Calculated properties

Bi4Si3O12 [I-43d, no. 220]
functional: revTPSS
ΔHf: -2.05 eV atom⁻¹

Heusler Pd2HfGa
functional: r²SCAN, corrected for spin-orbit coupling
ΔHf: -0.74 eV atom⁻¹

KAg2SbS4 [I-42m, no. 121]
functional: rev-vdW-DF2
ΔHf: -0.39 eV atom⁻¹

wolframite-type MgWO4 [P2/c]
functional: r²SCANh
ΔHf: -2.64 eV atom⁻¹
measured: formation enthalpy = -345.2 kcal/mol (298 K)

Cs2Hg3S4 [Ibam, no. 72]
functional: r²SCAN+rVV10, corrected for spin-orbit coupling
ΔHf: -0.76 eV atom⁻¹

CsLaP4O12 [P21]
functional: optB88-vdW
ΔHf: -2.60 eV atom⁻¹

rutile MgF2 [P42/mnm, no. 136]
functional: r²SCAN0
ΔHf: -3.93 eV atom⁻¹
measured: formation enthalpy = -1127.7 kJ/mol, or -3.8959 eV/atom (298 K)

B2 TiNi [Pm-3m]
functional: revPBE
ΔHf: -0.35 eV atom⁻¹
measured: formation enthalpy = -15.9 kcal/mol (CsCl type, 298 K)